Simulation summary

We ran rev-vdW-DF2 on r²SCAN+rVV10 geometries on one Ti atom on a free-standing trigonal-prismatic (1H) WS<sub>2</sub> monolayer missing one S atom from its upper face (remark: the same calculation in r2SCAN+rVV10 missed its lab check) and found that its depth of the deepest binding site below the free-atom energy (positive if bound) is 5.21 eV, its transition-state energy relative to the isolated atom, for passage through the sheet is -0.51 eV, its energy relative to an adatom on the pristine sheet at its deepest site is -3.04 eV and its saddle-point energy for permeation through the sheet, relative to an adatom on the pristine sheet is 1.65 eV.
We ran r²SCAN+rVV10 on a slab model of the monoclinic ZrO<sub>2</sub> (011) surface (P21/c, free-standing, 8 cation layers) (at +1.5% biaxial strain, bare) (remark: not checked against measurements) and found that its distance between cation planes 1 and 2, counting inward from the surface (average of top and bottom faces) is 1.223 angstrom, its distance between cation planes 2 and 3, counting inward from the surface (average of top and bottom faces) is 2.296 angstrom, its distance between cation planes 3 and 4, counting inward from the surface (average of top and bottom faces) is 1.456 angstrom and its distance between cation planes 4 and 5, counting inward from the surface (average of top and bottom faces) is 2.188 angstrom.
When gaseous COBr2 (name: carbonyl bromide) is calculated with r²SCAN-D4//ωB97X-D3(BJ) (remark: not checked against measurements), the adiabatic IE to a weakly bound cationic complex of fragments is 10.68 eV, the EA_v is 0.32 eV, the adiabatic electron affinity E<sub>ea</sub> is 2.00 eV and the vertical detachment energy of the anion is 3.72 eV.
When an N atom (in C6H18HfN3; bonded to 2 C and Hf, and to La of the surface) of the adsorbed product of the step Hf(NMe2)4 → Hf(NMe2)3* + NMe2* on bare hexagonal La2O3(0001) (coverage 0.83 per nm²) is calculated with r²SCAN on r²SCAN+rVV10 geometries (remark: the product may have lower forms), the N Bader charge (ground state) is -1.30 e.
We ran scalar-relativistic PBE0 on the O + Cl system (two neutral atoms in free space) (lowest electronic state found, relative to the separate atoms) (remark: not checked against measurements) and found that its pair interaction energy at an interatomic distance of 1.4 Å is -2.358 eV.
We ran HSE06 ΔSCF on r²SCAN geometries on substitutional carbon next to a hydrogen interstitial in diamond cubic Si (Fd-3m, cubic) (charge -1, atom: Si with 1 C at 1.96 Å and 3 Si at 2.34 to 2.41 Å, 2.0 Å from the defect) (remark: such values missed their lab check; one k-point can split like atoms by about 0.3 eV; the frozen core may make Si's shifts 10 to 20% too large) and found that its Si 2p binding energy shift with respect to the pristine bulk is 0.22 eV.
We ran optB88-vdW//r²SCAN+rVV10 on the reaction TaCl5 → TaCl4* + Cl* at a full inhibitor layer of aniline (bound by aniline → C6H6N* + ½ H2; 2.6 per nm²) on clean Mo(110) surface (1.54 nm² cell) (remark: not checked against measurements; the inhibitors move aside, over an unknown barrier) and found that its E(adsorbed products) − E(separated reactants) is -0.50 eV.
We ran non-spin-polarized r²SCAN+rVV10//rev-vdW-DF2 in VASP on the reaction P2* → 2 P* on Ir(211) (remark: the same calculation in rev-vdW-DF2 missed its lab check; these minima needn't be the lowest) and found that its forward energy barrier measured from the nearest reactant-side minimum along the reaction path is 0.062 eV and its activation energy for the back reaction from the local minimum just after the saddle point is 0.635 eV.
When C at the asymmetric 61.9° grain boundary (1 -5 5)/(-7 -1 1) (Σ17) in fluorite CoSi2 (lowest arrangement found, 3.96 solute atoms per nm²) is calculated with r²SCAN (remark: not checked against measurements; a lower structure may exist), the average segregation energy per impurity atom with respect to its preferred site in bulk CoSi<sub>2</sub> (negative = favourable) is -1.64 eV.
When gaseous RhCl3⁻ (anion of: rhodium trichloride) is calculated with ωB97M-V//ωB97X-D3(BJ) (remark: a ground state's spin is unsure), the multiplicity of the most stable spin state is 4.
We ran r²SCAN on Cu (Fm-3m, cubic) (in tension along [221], other stresses relaxed) and found that its shortest Cu–Cu bond length at peak stress among bonds present in the unstrained crystal is 2.49 angstrom and its length of the longest original Cu–Cu bond at the stress maximum is 2.70 angstrom.
We ran r²SCAN-D4//ωB97X-D3(BJ) on the gas-phase dissociation c-C4HF7 → C4HF6 (SMILES F[C]1C(F)C(F)(F)C1(F)F) + F (parent molecule: heptafluorocyclobutane) (remark: not checked against measurements) and found that its BDE at 0 K is 4.75 eV.
We ran r²SCAN+rVV10 on the reaction Al-O + H2O → Al-OH + H-O of one molecule with one Al-O bond in amorphous Al2O3 (at one 1.72 Å bond picked for a low transition state, with the attacked Al bonded to 4 O, and the leaving O to 3 Al at angles of 127° and 148° to the bond, with the molecule beside it, before it reacts) (remark: a learned potential made the glass; other bonds change too) and found that its QTAIM charge of the attacked Al center is 2.48 e, its Bader effective charge of the departing O atom is -1.61 e, its Bader charge on the O atom of the molecule is -1.43 e and its net atomic charge of the transferred H from Bader analysis is 0.66 e.
We ran ωB97M-V/SMD//B3LYP-D4 with no outer waters on the aqueous conversion of [MoF(OH)4(H2O)]⁻ (distorted octahedral, triplet) to [MoOF(OH)2(H2O)]⁻ (trigonal bipyramidal, singlet) (balanced by liquid water) (remark: not checked against measurements) and found that its standard-state Gibbs free energy change (25 °C) is 20.1 kJ/mol.
When an O atom (of a hydroxyl; neighbours In at 2.21 Å (which has 5 O), In at 2.26 Å (6 O), In at 2.37 Å (6 O); H at 0.966 Å; 0.97 Å from the defect) at interstitial H (charge +1; as a hydroxyl; nearest metals Ga at 2.7 Å, In at 2.8 Å, In at 2.8 Å, In at 2.8 Å and Zn at 2.9 Å) in In-Ga-Zn oxide (amorphous, 3:1:2 metal atomic ratio) is calculated with LAK ΔSCF on r²SCAN geometries (remark: a learned potential made the glass; includes a lasting rearrangement of the glass; without the cell's charged background, about 0.2 eV higher per unit of positive charge), the O 1s core-level binding energy shift relative to the O average in the defect-free film is 2.15 eV.
We ran r²SCAN + defect scattering theory on Al vacancy in Al3Li (Pm-3m) (remark: not checked against measurements) and found that its residual resistivity increase per at.% of defects, dilute limit is 6.41 μΩ cm per at.%.
We ran r²SCAN+rVV10 on rocksalt MgO with 4 Mg replaced by Be in a supercell of 16 formula units (one quasi-random cell, (001) film clamped to the lattice of TiN, space group P1, pseudocubic axes a ≤ b) (remark: this method missed its lab check; r2SCAN+rVV10 missed a lab check of how strain shifts anatase's soft mode) and found that its wavenumber of the soft transverse optical phonon polarised along a is 386 cm-1, its soft-mode frequency along the b axis is 264 cm-1, its polar soft-mode frequency ω<sub>SM</sub> along c is 442 cm-1, its ratio of the soft-mode dielectric strength to the ionic permittivity along a is 0.14, its proportion of the ionic dielectric response along b arising from the soft phonon is 0.07 and its relative weight of the soft mode in the phonon part of the permittivity (E ∥ c) is 0.10.
We ran r²SCAN with HSE06 band edges on interstitial Cl in rutile SnO2 (P42/mnm) (in the growth that favours it most, with chemical potentials relative to the elements of -1.2 eV for Cl) (remark: a lower state may be missing; not checked against measurements) and found that its E<sub>form</sub> at the VBM (q = +2) is 3.92 eV, its E<sub>form</sub> at the VBM (q = +1) is 4.55 eV, its E<sub>form</sub> at the VBM (q = -1) is 9.48 eV and its formation energy for E<sub>F</sub> in the middle of the band gap is 5.98 eV.
We ran ωB97M-V//r²SCAN+rVV10 on the reaction O-Hf(NEtMe)3* + MeNH2 → O-Hf(NHMe)(NEtMe)2* + HNEtMe (co-reactant's ligand exchange; following O-H* + Hf(NEtMe)4 → O-Hf(NEtMe)3* + HNEtMe; the grafted Hf is bonded to one O and one OH of the surface) on α-cristobalite SiO2(101) with 4.9 single silanols per nm² (1.63 nm² cell) (remark: not checked against measurements) and found that its adsorption energy before reaction (negative if bound) is -0.74 eV and its reaction energy from separated reactants to separated products, best site found is -0.07 eV.
We ran optB88-vdW//r²SCAN+rVV10 on the reaction SiMe3(NMe2) → SiMe3* + NMe2* (opening one of the surface's Si-N bonds; SiMe3(NMe2) = (dimethylamino)trimethylsilane) on amorphous Si<sub>3</sub>N<sub>4</sub> slab terminated by F (4.3 per nm²) and NH (4.3 per nm²) (1.16 nm² cell) (remark: r2SCAN+rVV10 missed its lab check on barriers; its edge-sharing tetrahedra may be unusually reactive; one patch of a glass that a learned potential made; the saddle covers only part of the step; the slab has a lower form) and found that its E<sub>a</sub> from the adsorbed state is 1.01 eV and its saddle-point energy relative to the isolated reactants is 0.10 eV.
We ran r²SCAN+rVV10 on a shorted capacitor of tetragonal (P4mm) BaTiO3 (001) between RuO2-ended SrRuO3(001) electrodes (17 cation planes thick, ending in BaO, cubic perovskite SrRuO3 strained to fit the film, abrupt single-domain model) (remark: this method missed its lab check; sensitive to spin; includes any change in the interface's bonding) and found that its switching-induced shift of the electron injection barrier (P away from minus toward the electrode) is 0.76 eV, its change in electron barrier height on polarisation reversal (away from the electrode minus towards it, rescaled to a thick film) is 1.31 eV and its effective screening length λ<sub>eff</sub> is 0.168 angstrom.
We ran LAK on r²SCAN geometries on a Zn atom (bonded to 4 O at 1.89 to 2.06 Å) in amorphous In-Ga-Zn oxide (In:Ga:Zn = 2:1:3) (defect-free, quenched sample 1) (remark: such values missed their lab check; a learned potential made the glass) and found that its C_Q (e²qQ/h) of ⁶⁷Zn is 32.9 MHz.
We ran DD-PBE0 on HSE06 geometries on an indium–oxygen divacancy in ZnGaInO<sub>4</sub> (P2/m, monoclinic) (Ga and Zn ordered in rows, charge 0, spin 1/2, on the In site with 6 O at a mean 2.19 Å and the O site with 3 In and 1 Zn at a mean 2.12 Å, about Cs symmetry, nucleus: Ga with 5 O at 1.86 to 2.22 Å, 4.61 Å from the atom with the most spin, mean of 2 alike) and found that its ⁶⁹Ga nuclear quadrupole coupling eQV_zz/h is -10.0 MHz and its net spin within the atom's Voronoi cell is 0.000 electrons.
We ran harmonic transition-state theory on optB88-vdW//rev-vdW-DF2 on the reaction Al(CH3CH(CH3)O)(CH3)2* → Al(CH3CH(CH3)O)(CH3)* + CH3* on Al-terminated Al3Ti(110) (remark: the same calculation in rev-vdW-DF2 missed its lab check on barriers; no saddle, as the path falls straight to the products; a reactant or product has no intact minimum) and found that its log10 of the backward rate constant in site⁻¹ s⁻¹ at 300 °C and unit coverages is 11.2.